1. bare Ir(111), N atom (in N2; bonded to N, and to Ir of the surface) of reacted N2O (split into N2 (on Ir) and O (on Ir)), coverage 0.98 per nm²: PBEsol ΔSCF on r2SCAN+rVV10 geometries (remark: not checked against measurements; other products may be lower) core-level N 1s binding-energy shift (relative to N bonded to N and O in gaseous N2O, after adding the adsorbate-free surface's work function) -6.15 eV
2. β-Si3N4(0001) (6.0 OH/nm², 6.0 NH/nm²), N atom (in C8H25HfN4; bonded to 2 C and Hf; one of 3 alike) of reacted Hf(NMe2)4 (turned into C8H25HfN4 (with H from the slab, on O)), coverage 0.67 per nm²: HSE06 ΔSCF on r2SCAN+rVV10 geometries (remark: not checked against measurements; the surface is metastable, as it has a lower form; other products may be lower) N 1s XPS chemical shift vs. N bonded to 2 C and one Hf in gaseous tetrakis(dimethylamido)hafnium -0.11 eV
3. SiO2 on Si3N4 (model 2), N atom (bonded to 1 N at 1.55 Å and 2 Si at 1.69 to 1.78 Å; 0.0 Å from the defect's centre; 5.3 Å into the amorphous Si3N4 from the interface) at an N dangling bond (backed by two Si) (charge +1; 5.3 Å into the amorphous Si3N4 from the interface) in a stack: r2SCAN ΔSCF on HSE06 geometries (remark: atoms' shifts narrowly missed their lab check; one small model of the interface) N 1s core-level shift relative to the same atom in the defect-free structure 1.96 eV
4. bare Mo(110) surface, N atom (in C2H6N; bonded to 2 C, and to 2 Mo of the surface) of the adsorbed product of the step Ti(NMe2)4 → Ti(NMe2)3* + NMe2*, coverage 0.89 per nm²: PBEsol ΔSCF on r2SCAN+rVV10 geometries (remark: not checked against measurements; the product may have lower forms) N 1s BE shift vs. N bonded to 2 C and Ti in Ti(NMe2)4(g) (adsorbate-free surface WF added) 0.43 eV
5. dried amorphous SiO2, with strained, exposed Si and 1.4 free OH per nm², N atom (bonded to H and 2 Si, and to Si of the surface) of intact adsorbed SiMe3(NHSiMe3), coverage 0.69 per nm²: r2SCAN ΔSCF on r2SCAN+rVV10 geometries (remark: not checked against measurements; one small patch, and a learned potential made the glass; the surface is metastable, as it has a lower form) core-level N 1s binding-energy shift (relative to N bonded to H and 2 Si in gaseous SiMe3(NHSiMe3)) 2.22 eV, initial-state part of the N 1s shift (relative to N bonded to H and 2 Si in gaseous SiMe3(NHSiMe3)) 3.15 eV, final-state (screening) part of the N 1s shift (relative to N bonded to H and 2 Si in gaseous SiMe3(NHSiMe3)) -0.93 eV
6. BN (F-43m), S on N's site, charge +1, atom: N with 4 B at 1.53 to 1.58 Å, 2.6 Å from the defect: r2SCAN ΔSCF (remark: such values missed their lab check) N 1s core-level shift relative to the perfect crystal 0.78 eV, N 1s initial-state CLS vs. defect-free bulk 0.84 eV, ΔE_B(N 1s) due to final-state effects (vs. the pristine host) -0.06 eV
7. Si3N4/Al0.25Ga0.75N structure with polar interfaces, N atom (bonded to 3 Si at 1.70 to 2.04 Å; 2.0 Å from the defect's centre; 1.8 Å into the amorphous Si3N4 from the interface at the N face (000-1) of Al0.25Ga0.75N) at a Si dangling bond (backed by three N) (charge -1; 1.0 Å into the amorphous Si3N4 from the interface at the N face (000-1) of Al0.25Ga0.75N) in a stack: HSE06 ΔSCF (remark: atoms' shifts narrowly missed their lab check; one small model of the interface) N 1s core-level shift relative to the same atom in the defect-free structure -1.31 eV
8. dimerized (100) surface of Si0.5Ge0.5 with (2×1) periodicity and one hydrogen atom adsorbed on each dimer atom, N atom (in C6H18N3Sn; bonded to 2 C and Sn; one of 3 alike) of reacted Sn(NMe2)4 (split into C6H18N3Sn (on Ge) and C2H6N (on Si)), coverage 0.82 per nm²: r2SCAN ΔSCF on r2SCAN+rVV10 geometries (remark: not checked against measurements; one random arrangement of the alloy; other products may be lower) N 1s binding energy shift with respect to N bound to 2 C and one Sn in gas-phase TDMASn -1.09 eV, initial-state N 1s CLS (ref.: N bonded to 2 C and Sn in gas-phase Sn(NMe2)4) 0.30 eV, final-state (screening) part of the N 1s shift (relative to N bonded to 2 C and Sn in gaseous Sn(NMe2)4) -1.39 eV
9. cubic diamond (carbon), N interstitial defect, charge +1, atom: N with 3 C at 1.26 to 1.40 Å, part of the defect: PBEsol ΔSCF on r2SCAN geometries (remark: such values missed their lab check; less sure, as charge may have moved towards the hole) ΔE_B(N 1s) relative to N_C (q = +1) -3.50 eV
10. Ru(0001), with a full layer of H in fcc hollows, N atom (bonded to H, 2 C and Hf) of intact adsorbed Hf(NMe2)4, coverage 0.99 per nm²: r2SCAN ΔSCF on r2SCAN+rVV10 geometries (remark: not checked against measurements; partly dissociated, with a bond stretched by over 18%; a bond of the surface opens) ΔBE(N 1s) vs. N bonded to 2 C and Hf in Hf(NMe2)4(g) after adding Φ of the adsorbate-free surface 1.32 eV, initial-state component of the N 1s chemical shift with respect to N with one Hf and 2 C neighbours in tetrakis(dimethylamino)hafnium vapour, after addition of the pre-adsorption surface work function 2.66 eV, final-state (screening) part of the N 1s shift (relative to N bonded to 2 C and Hf in gaseous Hf(NMe2)4, after adding the adsorbate-free surface's work function) -1.34 eV
11. Al2O3 on (0001)-oriented Al0.25Ga0.75N, N atom (bonded to 3 Al at 1.77 to 1.82 Å; 0.2 Å from the defect's centre; 1.0 Å into the amorphous Al2O3 from the interface at the N face (000-1) of Al0.25Ga0.75N) at an O vacancy (charge 0; 1.1 Å into the amorphous Al2O3 from the interface at the N face (000-1) of Al0.25Ga0.75N) in a stack: PBEsol ΔSCF on HSE06 geometries (remark: atoms' shifts narrowly missed their lab check; one small model of the interface; the glass has partly ordered; atoms move off their sites; includes this model's interface dipole) N 1s core-level shift relative to the mean binding energy inside defect-free Al0.25Ga0.75N -1.56 eV, N 1s core-level shift in the initial-state approximation, relative to the average for atoms inside the Al0.25Ga0.75N in the absence of the defect -1.96 eV, screening contribution to the N 1s core-level shift, referenced to the average inside the Al0.25Ga0.75N without the defect 0.40 eV
12. OH-terminated amorphous Al2O3 (7.2 OH nm⁻²), N atom (bonded to 2 C and Si, and to Al of the surface) of intact adsorbed SiH2(NMe2)2, coverage 0.90 per nm²: PBEsol ΔSCF on r2SCAN+rVV10 geometries (remark: not checked against measurements; one small patch, and a learned potential made the glass; the surface is metastable, as it has a lower form) core-level N 1s binding-energy shift (relative to N bonded to 2 C and Si in gaseous SiH2(NMe2)2) 0.72 eV
13. OH-terminated amorphous HfO2 (6.7 OH nm⁻²), N atom (bonded to 2 C and Si) of intact adsorbed SiMe2(NMe2)2, coverage 0.84 per nm²: PBEsol ΔSCF on r2SCAN+rVV10 geometries (remark: not checked against measurements; one small patch, and a learned potential made the glass) ΔBE(N 1s) relative to N bonded to 2 C and 1 Si in Me2Si(NMe2)2(g) -0.47 eV
14. monoclinic zirconium oxide (P21/c), Cl-N pair (Cl_O–N_O), charge 0, on the O site with 3 Zr at 2.05 to 2.16 Å and the O site with 4 Zr at 2.15 to 2.27 Å, atom: N with 4 Zr at 2.12 to 2.21 Å and 4 O at 2.56 to 2.72 Å, part of the defect: r2SCAN ΔSCF (remark: such values missed their lab check) ΔE_B(N 1s) relative to N_O (q = -1) 0.25 eV, N 1s BE shift due to initial-state effects, relative to the N-on-O defect at q = -1 0.27 eV, final-state contribution to the N 1s core-level shift relative to N on the O site in charge state -1 -0.02 eV
15. bare W(110) surface, N atom (bonded to 2 C, and to W of the surface) of intact adsorbed pyridine, coverage 0.88 per nm²: PBEsol ΔSCF on r2SCAN+rVV10 geometries (remark: not checked against measurements) core-level N 1s binding-energy shift (relative to N bonded to 2 C in gaseous pyridine, after adding the adsorbate-free surface's work function) -1.58 eV
16. clean (100) surface of silicon with p(2×2) ordering of buckled dimers, N atom (bonded to 2 C and Ti; one of 2 alike) of intact adsorbed Ti(NMe2)4, coverage 0.85 per nm²: PBEsol ΔSCF on r2SCAN+rVV10 geometries (remark: not checked against measurements; partly dissociated, with a bond stretched by over 18%) N 1s binding energy minus that of N bonded to 2 C and Ti in gas-phase Ti(NMe2)4 0.20 eV